First-principles data

## MgPd2Pt5 intermetallic (I4/mmm)
r²SCAN results
B0: 216 GPa

## strontium indium tin oxide (Sr8InSn7O24) (P-1), (01-1) surface
r²SCAN results
surface formation energy: 1.35 J m⁻²

## KC3ON4H (C2/c)
HSE results
calculated smallest direct gap: 3.89 eV

## Ba2NiNbO6 (P63mc), neutral O vacancy
r2SCAN+U results
vacancy-induced change in total magnetic moment: 0.00 Bohr magnetons

## LaSn intermetallic (Cmcm)
r²SCAN results
remark: the magnetic order is undecided
magnetic moment per atom: 0.06 μB per atom

## Na2MgSbBr (P4/nmm), missing Na atom (v_Na)
the study of a defect (r2SCAN, against HSE06's band edges) results
energy of formation of the defect with the Fermi energy at the gap centre, in the growth limit that favours it: 0.13 eV

## KCa3Dy2Ru6Si6 (P4mm)
r²SCAN results
cell volume per atom: 21.8 Å3/atom

## Sc2Zr3Ir3Cu2Sn2Sb3 (R3m)
r2SCANh results
E_f: -0.96 eV atom⁻¹